When Zr5N6 (space group C2/m) is calculated with GGA-PBEsol, the density is 6.47 g/cc, the energy relative to competing phases is 20 meV atom⁻¹ and the total density of states (TDOS) at EF is 0.25 per eV per atom.